DFT results

| Formula | Symmetry | System | Method | Remark | Result |
|---|---|---|---|---|---|
| InS (indium monosulfide) | Pnnm | Ni_S center, 1 out of 16 | HSE06 | - | unit cell dimension a 5.015 Å; lattice parameter b 10.40 Å; unit-cell parameter c 3.925 Å; average distance from the impurity site to the 3 nearest atoms 2.430 Å; volume change per atom 0.211 % |
| CuIn2AsTe2 | I-4m2 | (100) surface, 8.7 Å film | HSE06 | doubtful: it includes the strain energy of another functional's geometry | specific surface energy 0.4 J/m² |
| HfSe3 (hafnium triselenide) | P21/m | Cr_Hf center, 1 out of 8 | r²SCAN | doubtful: it includes the strain energy of another functional's geometry | ΔE_sub 3.5 eV |
| Ni2P2O7 | C2/m | neutral O vacancy (site 1 of 3), 33-atom cell | N12 | not the ground state | net spin magnetisation per cell 12 μ_B; largest on-site spin moment 1.584 μ_B |
| Sc5RhGa4 | P4/mmm | - | PET-OMat-S (machine-learned potential) | without LO-TO splitting | highest phonon wavenumber at q = 0 (without LO–TO splitting) 265 1/cm |
| Y4AsSe3 | I4/mmm | La_Y center (next to 2 As and 4 Se), 1 out of 16 | TM | - | density of states N(E) averaged over approximately EF ± 0.4 eV 0.428 states/eV per atom |
| Ru2InSn | P4/mmm | neutral Ru_In center, supercell of 32 atoms | HSE06 | - | density of states N(E) averaged over approximately EF ± 0.4 eV 0.342 states/eV per atom |
| ZnAl2SnN4 | Pm | - | r²SCAN | - | unit cell dimension a 5.280 Å; lattice parameter b 3.237 Å; unit-cell parameter c 5.579 Å |
| Zr3GeO8 | I-42m | Sn_Ge center, 1 out of 4 | DD-r2SCANH | - | theoretical widest gap in the density of states around EF 6.464 eV; theoretical electronic gap between occupied and empty levels 6.464 eV |
| Au2Cu3InSn6 | P-3m1 | (10-10) surface, 3.7 Å film | HSE12 | doubtful | density of states N(E) averaged over approximately EF ± 0.2 eV 0.320 states/eV per atom |
| CsTlO2 | R-3m | neutral Cs vacancy, 28-atom cell | r²SCAN | - | theoretical widest gap in the density of states around EF 1.251 eV; theoretical electronic gap between occupied and empty levels 0.000 eV |
| CaPdAgZn | R3m | - | HSE06 | doubtful: it includes the strain energy of another functional's geometry | E_form -0.5 eV per atom |